Computed values

* Nb<sub>2</sub>N [P-31m, No. 162], cadmium replacing nitrogen, lowest-energy inequivalent site, rich limits bounded by the elemental phases or spontaneous vacancy formation, competing compounds not considered: DFT (r2SCAN) (remark: not checked against measurements) defect formation energy of dissolved Cd, Nb-rich chemical potentials, bulk Cd reference 6.27 eV, defect formation energy of dissolved Cd, N-rich chemical potentials, bulk Cd reference 9.42 eV
* one Ru atom adsorbed on two Ti monolayers grown pseudomorphically on Ta(110): DFT (PBEsol) (remark: the added element's arrangement is assumed) adatom–surface-atom exchange energy -0.537 eV
* Ru(0001) with 1 ML of H in fcc sites, O atom (in a molecule with no bond to the surface; bonded to C and Hf; O-C 1.39 Å, O-Hf 1.90 Å) of intact adsorbed Hf(OMe)4, adsorbed at an areal density of 0.99/nm²: r2SCAN+rVV10 height h above the top non-H atom of the adsorbate-free slab 5.9 Å
* Pd<sub>2</sub>Si [P-62m, No. 189], Sn impurity, element-rich limits at μ<sub>i</sub> = μ<sub>i</sub>(pure element) or where a vacancy formation energy reaches zero, other compounds neglected: PBEsol on r2SCAN geometries (remark: the same calculation in r2SCAN missed its lab check; this route is in doubt) equilibrium activation energy for diffusion by the Pd vacancy mechanism, relative to its most stable site (Pd-rich limit) 6.04 eV, equilibrium activation energy for diffusion by the Pd vacancy mechanism, relative to its most stable site (Si-rich limit) 1.70 eV
* inward transport of atomic carbon at the NiAl (100) facet terminated by aluminum, carbon coverage 1.5 nm⁻², from the most favorable site on the surface to the most favorable one at most 2.15 Å beneath it: RPBE + harmonic transition-state theory on rescaled rev-vdW-DF2 geometries and vibrations (remark: not checked against measurements; the saddle leads to a state with a displaced host atom) common logarithm of the first-order rate constant (s⁻¹) at 200 °C -9.7, common logarithm of the first-order rate constant (s⁻¹) at 300 °C -5.6, common logarithm of the first-order rate constant (s⁻¹) at 400 °C -2.8
* single Mn adatom at a densely packed step edge of Pt(100): transition-state theory on PBEsol with r2SCAN+rVV10's prefactor (remark: the same calculation in r2SCAN+rVV10 missed its lab check on barriers) step-down hop rate per path at 25 °C 5.7e-06 s⁻¹, step-down hop rate per path at 100 °C 0.022 s⁻¹, step-down hop rate per path at 250 °C 270 s⁻¹, step-down hop rate per path at 400 °C 49000 s⁻¹
* TaI adsorbed on Al-terminated Al3Ta(110) precovered with 17.2 Al per nm², 1.4 nm² cell: optB88-vdW//rev-vdW-DF2 (remark: the same calculation in rev-vdW-DF2 missed its lab check on clean surfaces; the surface itself rearranges; an adsorbed state may be short-lived) formation energy w.r.t. Ta(s) + HI(g) + H<sub>2</sub>(g) -0.36 eV, change in adsorption energy relative to the clean surface (positive = weaker binding) -0.02 eV
* GaN, boron replacing gallium adjacent to aluminum replacing gallium, charge +1, spin 1/2, about Cs symmetry, nucleus: Ga with 4 N at 1.93 to 2.05 Å, 5.21 Å from the atom with the most spin: r2SCAN on HSE06 geometries e²qQ/h for ⁶⁹Ga 24.0 MHz, integrated spin magnetization in the atom's Voronoi volume 0.001 electrons
* one Cl atom replacing one O atom in amorphous In-Ga-Zn oxide (In:Ga:Zn atomic ratio 5:1:3), O site with d(O–Zn) = 1.99 Å and d(O–In) = 2.05, 2.09 Å in the defect-free cell: HISS (remark: a learned potential made the glass; not checked against measurements; one site in one model; includes a lasting rearrangement of the glass) incorporation energy of ½Cl<sub>2</sub> into the O vacancy (initial charge 0, final charge +1, Fermi energy at the CBM, negative if exothermic) -2.20 eV, incorporation energy of ½Cl<sub>2</sub> into the O vacancy (initial charge +2, final charge +1, Fermi energy at the CBM, negative if exothermic) -3.03 eV
* one F atom replacing one O atom in amorphous In-Ga-Zn oxide (In:Ga:Zn atomic ratio 3:1:1): HSE06 (relaxed in HSE06) (remark: a learned potential made the glass; not checked against measurements; a lower hop is often missed; one hop doesn't show how mobile it is) σ over sites of the minimum single-hop migration barrier, F at q = +1 0.70 eV
* CH<sub>3</sub>C(O)CHC(CH<sub>2</sub>)O* + O* → CH<sub>2</sub>C(O)CHC(CH<sub>2</sub>)O* + OH* on Rh(100): RPBE//rev-vdW-DF2 (remark: not checked against measurements) reaction energy with each species adsorbed separately -0.46 eV
* (001) facet of monoclinic-phase HfO<sub>2</sub>, fluorinated to 7.6 bridging F per nm², F atom (bonded to C; F-C 1.31 Å; one of 2 alike) of intact adsorbed hexafluoroacetylacetone (enol), adsorbed at an areal density of 0.95/nm²: r2SCAN on r2SCAN+rVV10 geometries (remark: one of several forms of this termination; the surface is metastable, as it has a lower form; at best metastable, as a reacted form is lower) F Bader charge (ground state) -0.65 e, QTAIM charge of F in the presence of the core hole, including the hole's charge 0.07 e, adsorbate Bader electron gain in the core-hole state (overstates charge transfer) 0.12
* Si, substitutional antimony adjacent to substitutional platinum, in the q = +1 charge state: DFT (r2SCAN) (remark: such values missed their lab check; one k-point can split like atoms by about 0.3 eV; the frozen core may make Si's shifts 10 to 20% too large) Si 2p core-electron binding energy shift ΔCEBE referenced to defect-free bulk (initial-state model, mean of 2 atoms at a distance of 3.0 Å from the defect centre) 0.63 eV, Si 2p core-electron binding energy shift ΔCEBE referenced to defect-free bulk (initial-state model, mean of 2 atoms at a distance of 3.1 Å from the defect centre) 0.53 eV, initial-state Si 2p core-level binding energy shift relative to the pristine crystal for an atom 3.2 Å from the defect center 0.17 eV, initial-state Si 2p core-level binding energy shift relative to the pristine crystal for an atom 3.3 Å from the defect center 0.42 eV, silicon 2p initial-state chemical shift in binding energy, referenced to the perfect lattice and averaged over the 4 atoms in the lower-valued of 2 distinct sets lying 4.0 Å from the centre of the defect 0.30 eV, silicon 2p initial-state chemical shift in binding energy, referenced to the perfect lattice and averaged over the 2 atoms in the higher-valued of 2 distinct sets lying 4.0 Å from the centre of the defect 0.34 eV
* the aqueous cleavage of the Si-O bond of SiF3-OGa(OH)2(H2O) (a cluster model of a silicate of Ga) by water (helped by H3PO4), 3 further explicit waters, etchant at 1 mol/L, associative path: ωB97M-V/SMD//B3LYP-D4 (remark: this method missed its lab check; the vibrations don't confirm a saddle; includes the metal's uptake of water; the metal may hold too few waters; forms with a further bridge, which can be much lower, were left out) third-transition-state electronic energy ΔE measured from the isolated reactants (Si–O bond scission accompanied by H transfer) -70.4 kJ mol⁻¹
* a single Co adatom on one layer of pseudomorphic Ni on Cu(111): RPBE (remark: the same calculation in r2SCAN+rVV10 missed its lab check on metal adatoms; the added element's arrangement is assumed) adsorption energy relative to the free atom (negative = bound) -3.288 eV
* dissociation of adsorbed SiH<sub>3</sub>CH<sub>3</sub> into adsorbed CH<sub>3</sub> and SiH<sub>3</sub> on the Si-terminated TaSi<sub>2</sub>(10-12) surface precovered with 11.8 silicon atoms per nm², surface cell area 1.53 nm²: r2SCAN+rVV10//rev-vdW-DF2 (remark: the same calculation in rev-vdW-DF2 missed its lab check on clean surfaces' barriers) E<sub>a</sub> from the adsorbed reactant 1.54 eV, E<sub>a</sub> of the reverse step, with the products adsorbed apart as the reference 2.93 eV, transition-state level on the energy profile, with the gas-phase reactant as zero 1.14 eV